First-principles data

orthorhombic FeIrZn in Cmcm, no. 63; r²SCAN; magnetization M 0.0 μB/atom
cubic Ba2HfIrO6 in Fm-3m, no. 225; r²SCAN; magnetization M 0.1 μB/atom
K2Cd2IrO6 in C2/m; r²SCAN; magnetization M 0.0 μB/atom
tetragonal Ni2RhAu in P4/mmm, no. 123; r²SCAN; magnetization M 0.6 μB/atom